compound  space group  theory  result
BaIrO6Ta  P312  r2SCAN  largest spin moment on one atom 1.191 μB
Al4V  Im-3m  PBEsol  largest spin moment on one atom 0.705 μB; Poisson's ratio (Hill average) 0.253; longitudinal speed of sound in a polycrystal 7.239 km/s; transverse speed of sound in a polycrystal 4.165 km/s; elastic Debye temperature 510.4 K